Simulation summary

r²SCAN gives Ba2InGa3Ge4 [P-4m2] an elastic modulus c11 of 71.5 GPa, an elastic modulus c12 of 65.2 GPa, an elastic modulus c13 of 26.4 GPa, an elastic modulus c33 of 94.2 GPa, an elastic modulus c44 of 32.0 GPa and an elastic modulus c66 of 17.9 GPa.